Calculated properties

Q: What does r²SCAN on r²SCAN+rVV10 geometries give for a C atom (bonded to 3 H and C; one of 4 alike) of intact adsorbed Si(OEt)4 on am-HfO₂ with a surface OH concentration of 6.7 per nm² (θ = 0.84 nm⁻²) (remark: one small patch, and a learned potential made the glass; a bond of the surface opens)?
A: The Bader effective charge of carbon in the ground state is -0.06 e, the final-state Bader charge of C, including the core-hole charge is -1.14 e, the Bader electrons gained by the adsorbate upon core-hole creation (overestimates the charge transfer) is 0.09 and the range (max − min) of C 1s shifts over like atoms in the initial-state approximation is 0.39 eV.

Task: estimate the r²SCAN on r²SCAN+rVV10 geometries result for a C atom (in C4H10Ga; bonded to 2 H, C and Ga, and to Mo of the surface) of reacted GaEt3 (split into C4H10Ga (on Mo) and C2H5 (on Mo)) on uncovered (110) face of molybdenum (θ = 0.89 nm⁻²) (remark: other products may be lower).
Answer: Bader effective charge of carbon in the ground state -0.39 e, final-state Bader charge of C, including the core-hole charge -1.19 e and Bader electrons gained by the adsorbate upon core-hole creation (overestimates the charge transfer) 0.70